{"formula": "SiC (carborundum)", "sg": "P63mc", "case": "B interstitial at the C-core 90° basal Shockley partial dislocation, 4H polytype, Burgers vector 1/3⟨1-100⟩, line along ⟨11-20⟩, glide plane (0001), core structure: glide set, with the single-period reconstruction, one defect per 12.3 Å of line", "xc": "HSE06 on r2SCAN geometries", "remark": "the same calculation in r2SCAN missed its lab check in Si; the clean core has a lower form, which was corrected for", "segregation energy to the dislocation with EF at VBM + 0.51 eV, sign chosen so that positive means attraction [eV]": 3.23, "segregation energy to the dislocation with EF at VBM + 2.61 eV, sign chosen so that positive means attraction [eV]": 6.85}
{"formula": "Si (elemental silicon)", "sg": "Fd-3m", "case": "tungsten replacing silicon at the Shockley partial of 90° character, Burgers vector 1/6⟨112⟩, line along ⟨110⟩, glide plane (111), core structure: glide set, with the single-period reconstruction, one defect per 15.4 Å of line", "xc": "r²SCAN", "remark": "this method missed its lab check; the clean core has a lower form, which was corrected for", "segregation energy to the dislocation with EF at VBM + 0.08 eV, sign chosen so that positive means attraction [eV]": 1.22, "segregation energy to the dislocation with EF at VBM + 0.59 eV, sign chosen so that positive means attraction [eV]": 1.37}
{"formula": "GaN (gallium(III) nitride)", "sg": "P63mc", "case": "Y substituting for Ga at an a-type threading edge dislocation (TED), Burgers vector 1/3⟨11-20⟩, line along [0001], glide plane (1-100), core structure: 5/7 ring, one defect per 10.4 Å of line", "xc": "HSE06 on r2SCAN geometries", "remark": "the same calculation in r2SCAN missed its lab check in Si", "segregation energy to the dislocation with EF at VBM + 1.6 eV, sign chosen so that positive means attraction [eV]": 1.82, "segregation energy to the dislocation with EF at VBM + 2.8 eV, sign chosen so that positive means attraction [eV]": 2.37}
{"formula": "GaAs (gallium(III) arsenide)", "sg": "F-43m", "case": "Ni interstitial at the Ga-core Lomer dislocation, Burgers vector 1/2⟨110⟩, line along ⟨110⟩, glide plane (001), core structure: 5/7 ring, one defect per 16.0 Å of line", "xc": "r²SCAN", "remark": "this method missed its lab check in Si; may be much too strong, as the cell's other dislocations add to the shear; includes the potential of a charged line, which depends on the cell; the crystal between the cell's cores is strongly sheared", "segregation energy to the dislocation with EF at VBM + 0.24 eV, sign chosen so that positive means attraction [eV]": 0.73, "segregation energy to the dislocation with EF at VBM + 0.37 eV, sign chosen so that positive means attraction [eV]": 0.63}
{"formula": "InP (indium(III) phosphide)", "sg": "F-43m", "case": "Ga substituting for P at the In core of a 30° Shockley partial, Burgers vector 1/6⟨112⟩, line along ⟨110⟩, glide plane (111), core structure: glide set, with its core atoms paired along the line, one defect per 16.7 Å of line", "xc": "dielectric-dependent r2SCAN hybrid on r2SCAN geometries", "remark": "the same calculation in r2SCAN missed its lab check in Si", "Eb to the dislocation, attraction positive, EF − E_VBM = 65% of Eg, q = 0 at the core and -1 in the bulk [eV]": 1.16}
{"formula": "Ta (tantalum metal)", "sg": "Im-3m", "case": "fluorine interstitial at a 71° mixed dislocation with Burgers vector b = 1/2⟨111⟩, b = 1/2⟨111⟩, line direction ⟨111⟩, slip plane (110), defect spacing of 8.5 Å along the line", "xc": "PBEsol", "remark": "the same calculation in r2SCAN missed its lab check", "Eb to the dislocation, positive if attractive [eV]": 0.89}